Calculated properties

With DFT (LDA), we obtain for the Pd-Bi compound Pd3Bi2 (space group P-6m2) a calculated density of 12.34 g/cm3, a ΔE vs. competing phases of 104 meV/atom and a N(E_F) of 0.59 per eV per atom.